Calculated properties

| crystal | case | theory | remark | in-plane stress σ along the 5.34 Å cell vector (bulk reference at the same strain, + tensile, − compressive) [GPa] | bulk stress σyy at the same strain (y in-plane and perpendicular to the 5.34 Å cell edge, tension positive) [GPa] | σ12 magnitude for bulk material strained to match the film (axis 1 along the 5.34 Å cell edge, axis 2 in-plane) [GPa] | diagonal component of the surface stress tensor along the 5.34 Å cell edge (tension positive) [N/m] | surface stress perpendicular to the 5.34 Å cell edge (tensile positive) [N/m] | abs. shear surface stress (along the 5.34 Å cell axis) [N/m] |
|---|---|---|---|---|---|---|---|---|---|
| unsupported 6-cation-layer ZrO2 (001) slab cleaved from the antipolar Pbca phase | ε∥ = +1.5% (biaxial), both faces clean, (hkl) in the 10.1 × 5.3 × 5.1 Å setting | r²SCAN+rVV10 | not checked against measurements | 7.30 | 6.54 | 0.02 | 0.41 | -3.13 | 0.01 |